Computed values

* KNbTeO₆ (space group P3̄1c): r2SCAN meta-GGA magnetic moment 0.00 μB per atom